wurtzite CdSe (space group P63mc), W substituting for Cd, 1 in 18 by r²SCAN (remark: doubtful) => total magnetic moment per cell 0.250 μ_B, largest on-site spin moment 0.181 μ_B
Cu2Na3O6Sb (space group #12), substitutional Ag on the Cu site, 1 out of 6 by GGA-PBEsol (remark: not the ground state) => total magnetic moment per cell 4 μ_B, largest on-site spin moment 0.587 μ_B
ZrSiO4 (space group I41/amd), Cr substituting for Si, 1 in 8 by r²SCAN => total magnetic moment per cell 2 μ_B
Zn-kapellasite (Cl2Cu3H6O6Zn), substitutional Cr on the Cu site, 1 out of 6 by r2SCAN+rVV10 => total magnetic moment per cell 7 μ_B, largest on-site spin moment 2.582 μ_B
Bi2O6PdSr (space group #146), substitutional Te on the Bi site (site 2 of 2), 1 out of 8 by PBEsol+SOC => total magnetic moment per cell 0.990 μ_B, largest on-site spin moment 0.524 μ_B, magnitude of the largest atomic orbital magnetic moment 0.071 μ_B
Al3In2N8Sc3 (space group #156), neutral In vacancy (site 1 of 2), cell size N_atoms = 48 by r²SCAN => total magnetic moment per cell 2.998 μ_B, largest on-site spin moment 0.749 μ_B
F6PbRe (space group #148), neutral Re interstitial, cell size N_atoms = 32 by r2SCAN+rVV10 (remark: doubtful) => total magnetic moment per cell 9 μ_B, largest on-site spin moment 1.751 μ_B
CrF6Ge2 (space group #2), neutral Cr vacancy, cell size N_atoms = 36 by BEEF-vdW => total magnetic moment per cell 10 μ_B, largest on-site spin moment 3.689 μ_B